Calculated properties

Q: What does DFT-PBE give for the Va$_{\mathrm{P}}$ (q = 0) defect (site 2 of 2) in Ga$_{5}$N$_{2}$P$_{2}$As (R3m) (40-atom host supercell)?
A: The density of states within about 0.4 eV of the Fermi level is 0.116 states/eV per atom.

Q: What does DFT-PBEsol give for the P$_{\mathrm{N}}$ defect (next to 1 Ti and 5 Zr) in ordered Zr$_{0.75}$Ti$_{0.25}$N (P4/mmm) (substitution level 1/16)?
A: The density of states within about 0.4 eV of the Fermi level is 0.386 states/eV per atom.